Calculations on ScZn2CuSe4 (I-42m) with DFT (r2SCAN) yield a hole effective mass mh* harmonically averaged over directions of 1.073 m_e.